DFT results

r2SCAN meta-GGA run on Cu3Au-type MnZn3 finished: largest local moment = 3.56 Bohr magnetons, μ0M = 0.00 T, spin polarization ratio at the Fermi energy (absolute value) = 0.0 %, energy change from FM to the most stable non-FM ordering = -39 meV per magnetic atom; vs measured: MnZn3 (α): ordered moment 2.5 μB (for Mn, neutron diffraction)
r2SCAN+U run on Co1 F3 Ne1 in #65 finished: largest local moment = 3.13 Bohr magnetons, μ0M = 0.00 T, energy change from FM to the most stable non-FM ordering = -229 meV per magnetic atom
r2SCAN meta-GGA run on Sc3UN4 in I4/mmm finished: largest local moment = 0.94 Bohr magnetons, μ0M = 0.00 T, spin polarization ratio at the Fermi energy (absolute value) = 0.0 %, energy change from FM to the most stable non-FM ordering = -26 meV per magnetic atom
r2SCAN meta-GGA run on Mn2 Na1 O6 Pr1 in #44 (remark: 4f moments left out) finished: largest local moment = 2.38 Bohr magnetons, μ0M = 0.00 T, energy change from FM to the most stable non-FM ordering = -61 meV per magnetic atom